Crystal  Symmetry  Functional  a-axis lattice constant [Å]  Unit cell dimension b [Å]  Density [g cm⁻³]  avg. NN distance rNN [Å]  β (conventional cell) [deg]
monoclinic CaO4  P2/m, No. 10  r2SCAN+D3(BJ)  3.228  3.219  2.771  1.573  97.23